First-principles data

* BC₉N₂ (space group No. 6): r2SCAN+rVV10 volume 9 Å³ per atom
* V₁₄Cd₃C₇ (space group No. 164): r2SCAN meta-GGA volume 12 Å³ per atom
* AlW₂O₆ (space group No. 2): r2SCAN meta-GGA volume 10 Å³ per atom
* Zr3C2Bi3 (space group C2/m): r2SCAN meta-GGA volume 22 Å³ per atom